Task: estimate the DFT (r2SCAN) result for Cu2BeSiS3Se (space group Cm).
Answer: mean electron mass 0.42 electron masses

Q: What does DFT (r2SCAN) give for SnMg2GeAs4 (space group I-4)?
A: The mean electron mass is 0.10 electron masses.

Q: What does DFT (PBEsol) give for CsClBr6 (space group R-3m)?
A: The mean electron mass is 0.40 electron masses.

Q: What does DFT-LDA give for InScN2 (space group P2/m)?
A: The mean electron mass is 0.42 electron masses.

Task: estimate the DFT-LDA result for Zn4MgS5 (space group I-4m2).
Answer: mean electron mass 0.18 electron masses

Q: What does MVS give for Ga8TeSe7 (space group P3m1)?
A: The mean electron mass is 0.52 electron masses.

Q: What does DFT (r2SCAN) give for AgYSe2 (space group C2)?
A: The mean electron mass is 0.49 electron masses.

Q: What does mBEEF give for Rb4PdPtH4 (space group Cmmm)?
A: The mean electron mass is 0.39 electron masses.

Task: estimate the DFT (PBEsol) result for BaSr2Al2MoO9 (space group P-3m1).
Answer: mean electron mass 0.98 electron masses

Q: What does r2SCAN+rVV10 give for CdCuAgGeSe2S2 (space group C2)?
A: The mean electron mass is 0.09 electron masses.

Q: What does DFT-LDA give for AlAuS2 (space group C2)?
A: The mean electron mass is 0.31 electron masses.

Q: What does DFT (r2SCAN) give for Hf2PbBaO6 (space group Cm)?
A: The mean electron mass is 0.57 electron masses.